{"formula": "FeCoSi", "sg": "P-62m", "xc": "DFT-HSE06", "calculated Eg [eV]": 0.00}
{"formula": "Cs₄KH₅", "sg": "R3̄m", "xc": "DFT (LDA)", "hole conductivity effective mass (directional harmonic mean) [m_e]": 0.546}
{"formula": "HfZrGe₂O₈", "sg": "P1̄", "xc": "DFT-r2SCAN", "crystallographic density Dx [g/cm^3]": 6.883, "mean nearest-neighbor separation [Å]": 1.919, "unit-cell edge length a [Å]": 4.648, "cell length b [Å]": 5.493, "cell length c [Å]": 5.508, "mean interatomic distance between zirconium and its 6 nearest neighbouring atoms [Å]": 2.091}
{"formula": "Zr₂PtPdGa₂", "sg": "P6̄m2", "case": "neutral antisite Pt on the Zr sublattice (Pt_Zr), cell size N_atoms = 36", "xc": "HISS", "mean density of states in a window of roughly ±0.4 eV centred on EF [states/eV per atom]": 0.434}
{"formula": "Cu2HgGeSe3Te", "sg": "Cm", "case": "Si substituting for Ge, 1 in 4", "xc": "vdW-DF3-opt2", "mean density of states in a window of roughly ±0.4 eV centred on EF [states/eV per atom]": 0.159}
{"formula": "Rh₂O₃(II)", "case": "(1 0 0) facet, 3.6 Å thick film", "xc": "rev-vdW-DF2", "remark": "doubtful: it includes the strain energy of another functional's geometry", "surface energy per unit area [J/m²]": 1.66}
{"formula": "Ta₃W₂", "sg": "I4/mmm", "xc": "DFT-r2SCAN", "mean density of states in a window of roughly ±0.4 eV centred on EF [states/eV per atom]": 0.891}
{"formula": "HfNb2Sn", "sg": "P21/m", "case": "(100) surface, 12.7 Å film", "xc": "DFT-r2SCAN", "mean density of states in a window of roughly ±0.2 eV centred on EF [states/eV per atom]": 0.845}
{"formula": "GaB₄P₄Sb", "sg": "I4̄", "case": "neutral antisite Ga on the Sb sublattice (Ga_Sb), vs. pure elements, 40 atoms/cell", "xc": "AM05", "remark": "doubtful: it includes the strain energy of another functional's geometry", "defect formation energy [eV]": 1.59}
{"formula": "MoPd3", "sg": "I4/mmm", "case": "neutral Mo-on-Pd antisite (site 2 of 2), 36-atom cell, Mo-rich", "xc": "DFT (LDA)", "remark": "doubtful: it includes the strain energy of another functional's geometry", "defect formation energy [eV]": 0.46}
{"formula": "Cs₄CdZnPb₂", "sg": "C2/m", "case": "substitutional Au impurity at the Cd site (Au_Cd), 1-in-4 replacement", "xc": "DFT-HSE06", "substitutional energy [eV]": 0.10}
{"formula": "In2Al2PAs3", "sg": "Cmm2", "xc": "rSCAN", "hole conductivity effective mass (directional harmonic mean) [m_e]": 0.200}
{"formula": "TaFeTe₂", "sg": "P3m1", "case": "two-dimensional crystal, 1 layer thick", "xc": "rVV10", "cleavage energy Ecl [J/m²]": 0.46}
{"formula": "Mg₂RuPt₉", "sg": "P4/mmm", "case": "substitutional Au impurity at the Pt site (Au_Pt) (site 3 of 4), 1-in-18 replacement", "xc": "PET-MAD-S 1.6 (machine-learned potential)", "substitutional energy [eV]": 0.37}
{"formula": "CsNaPH", "sg": "P3m1", "case": "(112̄0) facet, 20.3 Å thick film", "xc": "DFT-HSE06", "VBM depth below vacuum [eV]": 3.25}
{"formula": "Ca₂MgAu", "sg": "P4/mmm", "case": "(1 1 0) facet, 5.1 Å thick film", "xc": "DFT-HSE06", "calculated Eg [eV]": 0.00}
{"formula": "IrAlO₄", "sg": "Cmmm", "case": "(1 0 0) facet, 6.2 Å thick film", "xc": "DFT (LDA)", "work function [eV]": 7.31}
{"formula": "In₄SSe₂Te₃", "sg": "Cm", "case": "substitutional Br impurity at the Te site (Br_Te) (site 1 of 3), 1-in-9 replacement", "xc": "SOGGA", "remark": "doubtful: it includes the strain energy of another functional's geometry", "substitutional energy [eV]": -1.27}
{"formula": "Ge3N4", "case": "(0001) film, about 8 Å thick, with As for the outermost N", "xc": "DFT-HSE06", "calculated Eg [eV]": 2.05}
{"formula": "BaSr₂IrO₆", "sg": "C2/m", "xc": "DFT (LDA)", "remark": "doubtful: it includes the strain energy of another functional's geometry", "ΔH_mix relative to Ba₃IrO₆ (C2/m) and Sr₃IrO₆ (C2/m) [meV/atom]": 68.22}
{"formula": "Y₂AgSn", "sg": "P4/mmm", "case": "neutral Y vacancy (V_Y), cell size N_atoms = 32", "xc": "DFT-r2SCAN", "mean density of states in a window of roughly ±0.4 eV centred on EF [states/eV per atom]": 0.655}
{"formula": "V₄NiGa", "sg": "Cmmm", "case": "(1 0 0) facet, 5.9 Å thick film", "xc": "DFT-r2SCAN", "mean nearest-neighbor separation [Å]": 2.465, "slab thickness d between the centres of the outermost atoms [Å]": 3.887, "min. internuclear distance [Å]": 2.386}
{"formula": "Mg₄PtSi₂", "sg": "R3̄m", "case": "(112̄0) facet, 8.8 Å thick film", "xc": "r2SCAN+SOC", "remark": "doubtful: it includes the strain energy of another functional's geometry", "surface energy per unit area [J/m²]": 0.97}
{"formula": "PbSe₂", "sg": "Pa3̄", "xc": "DFT-HSE06", "calculated largest energy gap near the Fermi level [eV]": 1.006, "calculated HOMO-LUMO gap [eV]": 1.006}